Calculated properties

SiCl3CH3 adsorbed on Si-terminated C54-TiSi2(111); RPBE//rev-vdW-DF2 (remark: the same calculation in rev-vdW-DF2 missed its lab check); adsorption energy (negative values indicate binding): 0.21 eV; E_form using CH₄, SiH₄, HCl and H₂ gases as references: -1.75 eV